Calculated properties

Be₂Zn₄S₂Te₃Se (space group C2, No. 5) | vdW-DF3-opt1 (remark: doubtful: it includes the strain energy of another functional's geometry) | excess enthalpy over a mechanical mixture of Imm2 BeZn₂SSe₂ and Imm2 BeZn₂STe₂ 6.938 meV atom⁻¹
Cd5OTe4 (space group I-4m2) | OFR2 | average volume per atom 29.4 A^3/atom
BaScTe3 (space group C2/m) | PBEsol | bulk modulus 28 GPa
CBrN (space group Pmmn, No. 59), at p = 2 GPa | HSE06+BSE | E_b (lowest direct exciton) 1.790 eV | energy of the first bright exciton 4.514 eV | refractive index at 589 nm including excitonic effects 1.892
ordered Hf₀.₅Ti₀.₅Se₂ (space group P2/m, No. 10) | HSEsol | theoretical minimum direct energy gap 0.558 eV
SnZn₃Se₂Te₂ (space group Amm2, No. 38) | r2SCAN | lowest optical phonon frequency at Γ (imaginary shown as negative) 32.97 1/cm | average high-frequency dielectric constant 9.604 | static refractive index n(0) averaged over directions 3.099
Rb2KAu3Bi2 (space group R-3m) | HSE06 | theoretical E_gap 1.49 eV
AgGaSeTe (space group I212121) | mTASK | theoretical minimum direct energy gap 1.367 eV
HfW₂SiC₄ (space group P3m1, No. 156) | HSE12 | average DOS within approximately ±0.2 eV of the Fermi level 0.159 states/eV per atom
MgHg₂BeTe₄ (space group P-4m2, No. 115) | PBEsol | CBM effective mass 0.07 m₀
HfZrV2Ge2 (space group P4mm) | HSE12 | average volume per atom 16.5 A^3/atom
TiIr₂Ga (space group I4/mmm, No. 139) | r²SCAN+SOC | theoretical E_gap 0.00 eV
VMoN (space group P4/nmm, No. 129) | r2SCAN | ρλ product along [001] 16.80 10⁻¹⁶ Ω m²
Lu2Ga2P2SbAs (space group P2), on the lattice of In2Ga2P2SbAs | r2SCAN (remark: without LO-TO splitting) | ω_max(Γ) 347 1/cm
BaZrAs₂O₈ (space group P-3m1, No. 164) | PBEsol | heat of formation -2.22 eV per atom
TiRuCu (space group I4mm, No. 107) | PET-MAD-S 1.6 (machine-learned potential) | elastic constant C44 73.01 GPa | Voigt-Reuss-Hill Poisson ratio ν_VRH 0.314 | longitudinal wave velocity of the polycrystalline aggregate 5.425 km s⁻¹ | speed of sound (shear waves, polycrystal) 2.828 km s⁻¹ | elastic-constant Debye temperature T_D 393.4 K